Computed values

* monoclinic HfO2 (P21/c), Sr on Hf's site, charge -1, spin 1/2, about C1 symmetry, nucleus: Hf with 7 O at 2.04 to 2.23 Å, 6.77 Å from the atom with the most spin: r2SCAN on HSE06 geometries (remark: this charge is never the stable one) ∫(ρ↑ − ρ↓) dV over the atom's Voronoi cell 0.000 electrons
* 4H-SiC, Ti atom occupying a Si lattice site complexed with a Mg atom occupying a Si lattice site, 4H polytype, charge -1, spin 1/2, on the quasi-cubic site of Si and the quasi-cubic site of Si, about C1 symmetry, nucleus: Ti with 4 C at 1.92 to 2.03 Å, part of the defect, 4.97 Å from the atom with the most spin: PBEsol on HSE06 geometries ∫(ρ↑ − ρ↓) dV over the atom's Voronoi cell 0.043 electrons